trigonal chromium tantalum arsenide CrTaAs2 (P-3m1) / r²SCAN / heat of formation: -0.5 eV per atom